First-principles data

Crystal; Symmetry; Functional; Lowest zone-center optical phonon frequency (negative if imaginary) [cm⁻¹]
InAlGa2Sb3As; Pm; PET-OMat-S (machine-learned potential); 23.03